Calculations on a surface In atom (bonded to 5 O, and to O of the adsorbate; 1.2 Å below the adsorbate-free surface's top heavy atom; one of 2 alike) beside reacted acetic acid (split into C2H3O2 (on In) and H (on O)) on (111)-oriented bixbyite In2O3 with a bare surface (coverage 0.56 per nm²) with PBEsol ΔSCF on r²SCAN+rVV10 geometries (remark: its calibration, in a metal, may not carry over; other products may be lower) yield a BE(In 3d5/2) relative to E_vac of the surface prior to adsorption (single-line experimental calibration) of 449.47 eV.

Calculations on a surface In atom (bonded to 4 O, and to O of the adsorbate; 1.2 Å below the adsorbate-free surface's top heavy atom) beside intact adsorbed RuO4 on bare amorphous InGaZnO4 (coverage 0.86 per nm²) with r²SCAN ΔSCF on r²SCAN+rVV10 geometries (remark: its lab check passed, but had no case like this; one small patch, and a learned potential made the glass; its calibration, in a metal, may not carry over) yield a BE(In 3d5/2) relative to E_vac of the surface prior to adsorption (single-line experimental calibration) of 450.58 eV.